Computed values

Task: estimate the rev-vdW-DF2//r2SCAN+rVV10 result for HfCl4 adsorbed on a full inhibitor layer of acetic acid (bound by AcOH → C2H3O2* + ½ H2; 6.7 per nm²) on bare Cu(111) slab (1.48 nm² cell) (remark: not checked against measurements; the inhibitors move aside, over an unknown barrier).
Answer: ΔE_ads for the molecularly adsorbed state (negative = stable) -0.76 eV

Task: estimate the rev-vdW-DF2//r2SCAN+rVV10 result for MoO2Cl2 adsorbed on a full inhibitor layer of (3-aminopropyl)triethoxysilane (bound by APTES + H* → SiC7H18NO2* + C2H6O; 1.4 per nm²), less one molecule per cell, on amorphous SiO₂ surface bearing 4.1 OH groups per nm² (1.45 nm² cell) (remark: not checked against measurements; one patch of a glass that a learned potential made; the slab has a lower form).
Answer: ΔE_ads for the molecularly adsorbed state (negative = stable) -0.93 eV

Q: What does optB88-vdW//r2SCAN+rVV10 give for HfI4 adsorbed on a full inhibitor layer of acetylacetone (enol) (bound by Hacac → C5H7O2* + ½ H2; 2.7 per nm²), less one molecule per cell, on bare W(110) (1.48 nm² cell) (remark: not checked against measurements)?
A: The ΔE_ads for the molecularly adsorbed state (negative = stable) is -3.03 eV.

Task: estimate the HSE06-D3(BJ)//r2SCAN+rVV10 result for Si2H6 adsorbed on amorphous Al₂O₃ surface bearing 7.2 OH groups per nm² (1.11 nm² cell) (remark: not checked against measurements; includes a surface proton's move; one patch of a glass that a learned potential made; the slab has a lower form).
Answer: ΔE_ads for the molecularly adsorbed state (negative = stable) -0.77 eV